r²SCAN+rVV10 gives the (010) face of B2NAs [C2/m] (5.2 Å film) an ionization potential of 5.5 eV.
revPBE+D3 predicts that the (11-20) surface of NaAuSe [P63/mmc] (4.4 Å film) has an ionization potential of 3.3 eV.
PBEsol predicts that a (110)-oriented film of Si2N2O (about 9 Å thick, with P for the outermost N) has an ionization potential of 5.8 eV.
PBEsol predicts that the (100) face of Ge2Si [C2/m] (11.9 Å film, hydrogen-capped) has an ionization potential of 4.4 eV.
Experimentally, BaS (cubic, Fm-3m) has an ionisation energy of 4.9 eV (298 K, photoelectric threshold). r²SCAN predicts that the (11-20) face of BaS [P6_3/mmc] (10.9 Å film) has an ionization potential of 4.1 eV.
PBE+D2 predicts that the (11-20) face of Al2CS [R3m] (3.5 Å film) has an ionization potential of 4.9 eV.
PBEsol gives the (11-20) face of PbSnSeTe [R3m] (6.6 Å film) an ionization potential of 4.4 eV.
SCAN predicts that the (111) face of vacancy-ordered double perovskite Rb2PdCl6 [Fm-3m] (11.4 Å film) has an ionization potential of 7.0 eV.
SCAN gives the (010) face of BeCd2SSe2 [Imm2] (18.4 Å film) an ionization potential of 5.7 eV.
PBE predicts that the (11-20) face of Al2NP [P3m1] (5.2 Å film) has an ionization potential of 5.5 eV.
Measurements on AlN (P63mc) find an ionisation energy of 9.5 eV (air-exposed epitaxial film, unchanged after sputter and anneal, synchrotron ARUPS). LDA gives the (11-20) surface of wurtzite AlN [P63mc] (9.4 Å film) an ionization potential of 6.1 eV.
PBE+rVV10L gives the (100) face of HfO2 [P4_2/nmc] (7.2 Å film) an ionization potential of 5.9 eV.
HSE06 predicts that the (11-20) face of wurtzite CuCl (9.3 Å film) has an ionization potential of 6.4 eV.
HSE03 predicts that a sheet of HfSSe [P-3m1] (2 layers) has an ionization potential of 6.1 eV.
r²SCAN+D3(BJ) predicts that a 2D sheet of BaSnF4 [P4/nmm] (2 layers) has an ionization potential of 5.9 eV.
HSE06 gives the (11-20) surface of B2NP [R3m] (5.8 Å film) an ionization potential of 5.9 eV.